monoclinic P21/c HfO2 with 12.5% cation-site Cr doping and 3.12% of O sites vacant for charge compensation, zero external stress, random alloy modelled by one Hf28Cr4O62 SQS by r2SCAN+rVV10 → mean Born dynamical charge of Cr 3.31 e, mean Born dynamical charge of Hf 5.10 e, mean Born dynamical charge of O -2.52 e